{"formula": "SiH3N(CH3)2/C54-TiSi2(131) (Si/Ti-terminated, axis convention a < b < c)", "xc": "detailed balance with unit sticking on optB88-vdW//rev-vdW-DF2", "remark": "the same calculation in rev-vdW-DF2 missed its lab check on binding energies; some starts fell apart, so it may be short-lived", "log10 of the desorption rate constant in s⁻¹ (200 °C)": -0.2, "log10 of the desorption rate constant in s⁻¹ (300 °C)": 3.0, "log10 of the desorption rate constant in s⁻¹ (400 °C)": 5.2}
{"formula": "MoO3 adsorbed on Mo(321)", "xc": "detailed balance with unit sticking on optB88-vdW//rev-vdW-DF2", "remark": "the same calculation in rev-vdW-DF2 missed its lab check on binding energies", "log10 of the desorption rate constant in s⁻¹ (200 °C)": -59.5, "log10 of the desorption rate constant in s⁻¹ (300 °C)": -46.0, "log10 of the desorption rate constant in s⁻¹ (400 °C)": -36.5}